{"compound": "Ga14AlSn", "space_group": "P4/mmm", "method": "r²SCAN", "formation energy per atom [eV per atom]": 0.16}
{"compound": "PdPt2Zn", "space_group": "P4/mmm", "method": "r²SCAN", "formation energy per atom [eV per atom]": -0.35}